Calculated properties

formula, symmetry, case, functional, mean atomic volume [A^3/atom]
As1 Ca1 Cd1 Sb1 Sr1, Cmc21, +2% uniaxial strain along [100], MS0, 29.9